First-principles data

Crystal, Case, Functional, Remark, Result
Si0.5Ge0.5(100)-(2×1) with one Cl per dimer atom, "etch step (*Ge)(*GeCl)(*Si)SiCl + Cl2(g) → (*Ge)(*Si)SiCl2 + *GeCl2 (Cl2 breaking the Si-Ge dimer bond), surface area of 1.22 nm² per cell", r2SCAN+rVV10, one random arrangement of the alloy, bond distance of the new Si–Cl bond in the final state 2.09 Å; bond distance of the new Ge–Cl bond in the final state 2.25 Å
"Si(111), with one CH3 on each top Si atom", "etch step (*Si)3Si(CH3) + HCl(g) → (*Si)2SiCl(CH3) + *SiH (HCl breaking the Si-Si back bond), 1.15 nm² cell", r2SCAN+rVV10, -, bond length d_Si–Cl in the product for the bond formed in the reaction 2.13 Å; bond length d_Si–H in the product for the bond formed in the reaction 1.50 Å
amorphous SiO2 with 4.1 Si-CH3 per nm², "etch step (*O)3Si(CH3) + HCl(g) → (*O)2SiCl(CH3) + *OH (HCl breaking the Si-O back bond), at the Si that starts bonded to O at 1.61, O at 1.64, O at 1.66 and C at 1.84 Å, whose 1.66 Å bond breaks, 1.45 nm² cell", r2SCAN+rVV10, may include the release of crowding strain; one patch of a glass that a learned potential made; one site of one small amorphous model, bond length d_Si–Cl in the product for the bond formed in the reaction 2.05 Å; bond length d_O–H in the product for the bond formed in the reaction 0.97 Å